Formula & Case & Functional & Remark & Principal ⁴⁵Sc hyperfine value (smallest in size) [MHz] & Principal ⁴⁵Sc hyperfine value (middle in size) [MHz] & Principal ⁴⁵Sc hyperfine value (largest in size) [MHz] & Core-polarization part of the isotropic ⁴⁵Sc hyperfine coupling [MHz] \\
\hline
4H-silicon carbide & Sc$_{Si}$–Mg$_{Si}$ center, 4H polytype, charge +1, spin 2, on the hexagonal site of Si and the quasi-cubic site of Si, about Cs symmetry, nucleus: Sc with 5 C at 2.09 to 2.87 Å, part of the defect, 2.16 Å from the atom with the most spin & HSE06 & transition-metal guests' couplings missed their lab check; the ground state is unsure & 15.2 & 19.2 & 40.5 & -4.51 \\